First-principles data

Q: What does DFT (r2SCAN) give for Cu substituting for Si in NiSi2 (Fm-3m) (1 in 32) (remark: doubtful)?
A: The average DOS within approximately ±0.4 eV of the Fermi level is 0.254 states/eV per atom.

Task: estimate the HSE12s result for the (001) surface of NbMoSi (Pnma) (12.0 Å film).
Answer: average DOS within approximately ±0.2 eV of the Fermi level 0.603 states/eV per atom

Task: estimate the PET-OMat-S (machine-learned potential) result for an In atom occupying a Zn lattice site (InZn) in HfPd9Zn2 (P4/mmm) (1/4 substitution).
Answer: substitution energy E_sub -0.53 eV

Q: What does DFT (r2SCAN) give for cobalt(II) chromate (CoCrO4) (Cmcm)?
A: The maximum local spin moment is 2.544 Bohr magnetons.

Q: What does DFT (PBEsol) give for Hf2GeN (P6_3/mmc)?
A: The formation energy is -1.23 eV/atom.

Task: estimate the DFT (LDA) result for a Bi atom occupying a Ge lattice site (BiGe) (site 1 of 4) in Ge4Si5C3 (P3m1) (1/12 substitution).
Answer: average DOS within approximately ±0.4 eV of the Fermi level 0.126 states/eV per atom

Task: estimate the r2SCAN+rVV10 result for a Pb atom occupying an Al lattice site (PbAl) (site 1 of 2) in InAl2P3 (R3) (1/16 substitution).
Answer: total magnetic moment per cell 1 Bohr magnetons and maximum local spin moment 0.171 Bohr magnetons

Task: estimate the PBEsol+D3 result for a P atom occupying a Se lattice site (PSe) (next to 4 Cd) in Cd3Hg3S4Se2 (P3m1) (1/6 substitution) (remark: doubtful: it includes the strain energy of another functional's geometry).
Answer: substitution energy E_sub 1.83 eV

Task: estimate the DFT (LDA) result for a Sb atom occupying a Ge lattice site (SbGe) (site 2 of 3) in Ge5Te6 (C2/m) (1/15 substitution).
Answer: average DOS within approximately ±0.4 eV of the Fermi level 0.453 states/eV per atom

Q: What does TASK give for the neutral Pt self-interstitial (Pt_{i}) in Pt2Au13 (P-1) (30-atom host supercell)?
A: The average DOS within approximately ±0.4 eV of the Fermi level is 0.310 states/eV per atom.

Task: estimate the DFT (LDA) result for neutral antisite Mn on the vanadium sublattice (Mn_{V}) in V2MnBr6 (C2/m) (27-atom host supercell) (remark: not the ground state).
Answer: total magnetic moment per cell 34.91 Bohr magnetons and maximum local spin moment 4.604 Bohr magnetons

Q: What does DFT (r2SCAN) give for chalcopyrite silver aluminium selenide?
A: The formation energy is -0.74 eV/atom.